Computed values

Within PBEsol, As substituting for S (site 2 of 2) in MgCu2SiS3Se (Cm) (1 in 12) is found to have a substitutional energy of 2.1 eV.

$\mathrm{v_{Si}}^{×}$ (next to 4 Si, 4 Ta and 4 Ti) in TaTi$_{2}$Si$_{3}$ (P2/m, No. 10) (36-atom supercell, elemental reference states) was studied in SG4 (remark: doubtful: it includes the strain energy of another functional's geometry), where its ΔE$_{f}$ equals 2.4 eV.

Within HSE06, As substituting for N in BeCN2 (I-42d) (1 in 24) is found to have a theoretical largest E$_{g}$ near the Fermi energy of 3.946 eV and a theoretical HOMO-LUMO gap of 3.946 eV.

Within HSE06, $\mathrm{Ni_{Cu}}$ (next to 4 Cr and 8 Pt) in CrPt$_{4}$Cu$_{3}$ (C2/m, No. 12) (site fraction 1/12) is found to have a DOS within ~0.4 eV of E$_{F}$ of 0.349 states/eV per atom, a total spin magnetic moment of the cell of 15.68 Bohr magnetons and a largest atomic spin magnetic moment of 3.238 Bohr magnetons.

La$_{3}$Cu$_{4}$AlIn$_{3}$ (R3m, No. 160) was studied in PBEsol, where its calculated density equals 7.230 g/cm³, its average nearest-neighbor distance ⟨d$_{NN}$⟩ equals 2.665 Å, its unit-cell parameter a equals 11.16 Å, its cell length c equals 6.652 Å, its average distance from Al to its 4 nearest neighbors equals 2.498 Å and its average distance from In to its 4 nearest neighbors equals 2.656 Å.

Within PBEsol, K$_{2}$MgGeS$_{4}$ (C2, No. 5) is found to have a theoretical largest E$_{g}$ near the Fermi energy of 2.912 eV and a theoretical HOMO-LUMO gap of 2.912 eV.

Sc2Ga5Al (Pbam) was studied in r2SCAN+SOC, where its DOS within ~0.4 eV of E$_{F}$ equals 0.345 states/eV per atom.

Within PBEsol, $\mathrm{Si_{In}}$ (site 1 of 7) in In$_{7}$N$_{3}$P$_{3}$As (Cm, No. 8) (14.3% Si substitution) is found to have a DOS within ~0.4 eV of E$_{F}$ of 0.175 states/eV per atom.